Simulation summary

Calculations on InGaAsBi (Pmm2) with LDA (remark: doubtful) yield a DOS within ~0.2 eV of EF of 0.110 states/eV per atom. With GGA-PBE, we obtain for magnesium metasilicate ilmenite a calculated band gap of 6.10 eV. Experimentally, MgSiO3 (enstatite, Pbca) has a band gap of 8.8 eV (300 K, normal-incidence specular reflectance). With GGA-PBE, we obtain for InGaO3 (R-3) an incompressibility of 171 GPa. With r²SCAN, we obtain for iridium a DOS within ~0.2 eV of EF of 0.878 states/eV per atom, a Fermi-surface average of vF of 8.172 10⁵ m/s, an isotropic shear modulus μ (Hill approximation) of 239.9 GPa, an aggregate Young's modulus Y (VRH) of 594.1 GPa, a C11 of 635.8 GPa and a C12 of 250.0 GPa. Experimentally, it has a shear modulus of 209 GPa (polycrystal, 298 K), a Young's modulus of 528 GPa (fcc), a C11 of 580 GPa (fcc, 298 K) and a C12 of 242 GPa (single crystal, 300 K). Calculations on ordered In0.5GaAl0.5O3 (R3) with GGA-PBE yield a C33 of 297.6 GPa, a C44 of 70.40 GPa, a ν_VRH of 0.307, a speed of sound (longitudinal, polycrystalline) of 7.069 km s⁻¹, a polycrystalline transverse sound velocity of 3.728 km s⁻¹ and a Debye temperature from elastic constants of 566.5 K. With PET-MAD-S 1.6 (machine-learned potential), we obtain for ordered Zr0.5Ti0.5O2 (Cmmm) (-2% biaxial strain parallel to (001)) an energy relative to the unstrained structure of 11.08 meV atom⁻¹ and an avg. in-plane stress (+ = tension) of -7.842 GPa. With HSE06@PBE, we obtain for Ga5AlAs6 (P3m1) (-1.2% biaxial strain in the (0001) plane) a calculated smallest direct gap of 1.522 eV. Calculations on Zr2FeB2 (P4/mbm) (+1.2% shear, axes [001] and [100]) with WC yield a DOS within ~0.2 eV of EF of 0.380 states/eV per atom, a spin polarisation in the vicinity of the Fermi level of -0.79 % and a maximum local spin moment of 0.426 μ_B. With PET-OMat-S (machine-learned potential), we obtain for a 2D sheet of NbMoS2Se2 a formation energy of -0.86 eV per atom. With MS2, we obtain for CuAl4 (I4/mmm) a calculated band gap of 0.00 eV. With GGA-PBE, we obtain for CuInSe2 (P-4m2) (+2% uniaxial strain along [001]) a lowest ω_opt(Γ) (< 0 if imaginary) of 53.20 cm^-1. Calculations on ordered Al0.75In0.25N (I4/mmm) with PET-OMat-S (machine-learned potential) yield a volume per atom of 9.7 Å³ per atom. With GGA-PBE, we obtain for a 2D sheet of ordered Sn0.5Ge0.5Se1.25S0.75 (-2.4% in-plane biaxial strain) a calculated smallest direct gap of 0.338 eV. With GGA-PBEsol, we obtain for Lu2Zn17 (R-3m) a DOS within ~0.4 eV of EF of 0.226 states/eV per atom. With SevenNet-0 (machine-learned potential), we obtain for SnSi2Ge3 (Imm2) (under uniaxial strain of +0.5% in the [001] direction) (remark: without LO-TO splitting) a highest-frequency Γ mode without LO–TO splitting of 335 cm^-1. With revPBE+D3(BJ), we obtain for Ag10Cu2Sn3Sb (Pm) a DOS within ~0.4 eV of EF of 0.257 states/eV per atom.